DFT results

We ran r2SCAN+rVV10//rev-vdW-DF2 on cyclo[C(C(CH2)(CH3))CHCHC(CH3)CHCH]* → cyclo[C(C(CH)(CH3))CHCHC(CH3)CHCH]* + H* on Ru(10-11) (remark: not checked against measurements) and found that its reaction energy at infinite separation of the adsorbed species is -0.25 eV.
We ran optB88-vdW//rev-vdW-DF2 on *MoO2F2 + *H → *MoO2F + *HF on Mo(110) (remark: this method puts whole depositions too far uphill) and found that its reaction energy at infinite separation of the adsorbed species is 1.46 eV.